Simulation summary

Within r²SCAN+rVV10, P6422 TaSi2(10-10) on Cmcm Pd3S(001) is found to have a work of interfacial separation of 4.17 J m-2, a closest atomic contact across the interface of 2.31 Å and a work function difference (TaSi2 minus Pd3S) of -0.570 eV. Within r²SCAN+rVV10, an Ag(110)/Ca2SiO4(100) stack (remark: this method failed a lab check: work of separation) is found to have a work of interfacial separation of 0.880 J m-2. Within r²SCAN+rVV10, a CuBr(110)/Sr3Sn2O7(100) stack, lattice match 2 is found to have a work of interfacial separation of 0.505 J m-2, a closest atomic contact across the interface of 1.87 Å and an interface dipole of 2.18 eV. Within r²SCAN+rVV10, a Ca3Ti2O7(100)/PbI2(0001) [4H polytype] stack is found to have a work of interfacial separation of 0.266 J m-2, a closest atomic contact across the interface of 3.32 Å and an interface dipole of 0.0119 eV. Within r²SCAN+rVV10, P-6m2 TaN(10-10) on C2/m Al2O3(100), fit 2 (remark: this method failed a lab check: work of separation) is found to have a work of interfacial separation of 2.09 J m-2. Within r²SCAN+rVV10, a hexagonal Si3N4(0001)/YCuS2(001) stack is found to have a work of interfacial separation of 0.764 J m-2, a closest atomic contact across the interface of 1.92 Å and an interface dipole of 1.37 eV. Within r²SCAN+rVV10, a NiBr2(0001)/SnO2(100) stack is found to have a work of interfacial separation of 0.260 J m-2, a closest atomic contact across the interface of 3.21 Å and an interface dipole of -0.290 eV. Within r²SCAN+rVV10, a Zr3O(0001)/Nb(111) stack, lattice match 3 is found to have a work of interfacial separation of 3.73 J m-2, a closest atomic contact across the interface of 2.67 Å and a work function difference (Zr3O minus Nb) of 0.583 eV. Within r²SCAN+rVV10, an Al(100)/LaS(100) stack is found to have a work of interfacial separation of 1.39 J m-2, a closest atomic contact across the interface of 2.56 Å and a work function difference (Al minus LaS) of 2.27 eV. Within r²SCAN+rVV10, a TlI(010)/hexagonal MoTe2(0001) stack is found to have a work of interfacial separation of 0.294 J m-2, a closest atomic contact across the interface of 3.64 Å and an interface dipole of 0.0502 eV. Within r²SCAN+rVV10, a PbSe(111)/CsO(010) stack is found to have a work of interfacial separation of 0.477 J m-2, a closest atomic contact across the interface of 2.42 Å and an interface dipole of 1.19 eV. Within r²SCAN+rVV10, a NiCl2(0001)/Zr2N2S(0001) stack is found to have a work of interfacial separation of 0.424 J m-2, a closest atomic contact across the interface of 3.12 Å and an interface dipole of -0.215 eV. a cubic NbN(100)/TiSi2(111) (Fddd) stack was studied in r²SCAN+rVV10, where its work of interfacial separation equals 1.69 J m-2, its closest atomic contact across the interface equals 1.83 Å and its work function difference (NbN minus TiSi2) equals -1.58 eV. an Al(110)/YB12(110) stack was studied in r²SCAN+rVV10, where its work of interfacial separation equals 2.46 J m-2, its closest atomic contact across the interface equals 2.09 Å and its work function difference (Al minus YB12) equals 0.654 eV. Within r²SCAN+rVV10, Fm-3m DyH2(111) on P42/mnm CoGa3(100) is found to have a work of interfacial separation of 1.80 J m-2, a closest atomic contact across the interface of 2.63 Å and a work function difference (DyH2 minus CoGa3) of -1.69 eV. a NiSi(011)/CaNb2O4(011) stack was studied in r²SCAN+rVV10 (remark: this method failed a lab check: work of separation), where its work of interfacial separation equals 2.81 J m-2. AgMg(110) on La2O3(0001) (A-type sesquioxide structure) was studied in r²SCAN+rVV10 (remark: this method failed a lab check: a work of adhesion's change between two substrates), where its work of separation (WoS) equals 1.02 J m-2, its work of adhesion Wad (at most 2γ_metal) equals 1.02 J m-2 and its contact angle equals 93.4 °. Within r²SCAN+rVV10, a β-W(110)/AlTi4N3(0001) stack, lattice match 2 is found to have a work of interfacial separation of 5.25 J m-2, a closest atomic contact across the interface of 2.62 Å and a work function difference (W minus AlTi4N3) of -0.103 eV. a SrCO3(101)/monoclinic BiVO4(010) stack was studied in r²SCAN+rVV10, where its work of interfacial separation equals 0.760 J m-2, its closest atomic contact across the interface equals 2.39 Å and its interface dipole equals -1.03 eV. Within r²SCAN+rVV10, a LaOS(110)/trigonal La2O3(01-11) stack is found to have a work of interfacial separation of 0.909 J m-2, a closest atomic contact across the interface of 2.31 Å and an interface dipole of -0.232 eV. Within r²SCAN+rVV10, Cmce P(010) on P-3m1 Rb2PtC2(10-10) is found to have a work of interfacial separation of 0.374 J m-2, a closest atomic contact across the interface of 3.45 Å and an interface dipole of 2.57 eV. Within r²SCAN+rVV10, an Au(110)/Ba3As14(010) stack (remark: this method failed a lab check: work of separation) is found to have a work of interfacial separation of 1.11 J m-2. Within r²SCAN+rVV10, a Ta(100)/CuSe2(010) stack is found to have a work of interfacial separation of 4.77 J m-2, a closest atomic contact across the interface of 2.61 Å and a work function difference (Ta minus CuSe2) of -1.41 eV. P-3m1 SnS2(0001) on R-3c InF3(0001) was studied in r²SCAN+rVV10, where its work of interfacial separation equals 0.241 J m-2, its closest atomic contact across the interface equals 2.93 Å and its interface dipole equals -0.314 eV.